DFT results

crystal; symmetry; theory; remark; alloy formation enthalpy from the I4/mmm parent compounds Ti2Cu3 and Ti2Ag3 [meV per atom]
Ti-Cu-Ag compound Ti4CuAg5; Amm2; PET-OMat-S (machine-learned potential); doubtful: the cell and its end members may not have kept one structure; 28.82